First-principles data

Crystal  Case  Functional  Remark  Result
a free-standing (001) film of 6 cation layers cut from polar orthorhombic (Pca21) Hf0.5Zr0.5O2  polar axis c, Hf and Zr in alternate planes, in-plane lattice relaxed, with areas as cut, bare, faces named by its polarization as cut  one-shot HSE06 on r2SCAN+rVV10 orbitals and geometries  not checked against measurements; the film left that phase as it relaxed, and what it became depends on the search  surface excess energy per unit area relative to the parent crystal, averaged over both sides 0.816 J/m2; relative energy with the bulk monoclinic (P21/c) phase set to zero 291.2 meV per cation
substrate-free HfO2 film 7 cation layers thick, cut parallel to the (112) plane of the tetragonal P42/nmc crystal  indexed on a 3.6 × 3.6 × 5.2 Å cell, bare  LDA on r2SCAN+rVV10 geometries  not checked against measurements; the film left that phase as it relaxed, and what it became depends on the search  surface excess energy per unit area relative to the parent crystal, averaged over both sides 1.865 J/m2; relative energy with the bulk monoclinic (P21/c) phase set to zero 719.3 meV per cation; size of the vacuum-level shift from one face to the other 0.16 eV
a free-standing (101) film of 4 cation layers cut from polar orthorhombic (Pca21) ZrO2  polar axis c, bare  PBEsol on r2SCAN+rVV10 geometries  not checked against measurements; includes the effect of the field from its faces' net charge  surface excess energy per unit area relative to the parent crystal, averaged over both sides 1.619 J/m2; relative energy with the bulk monoclinic (P21/c) phase set to zero 989.1 meV per cation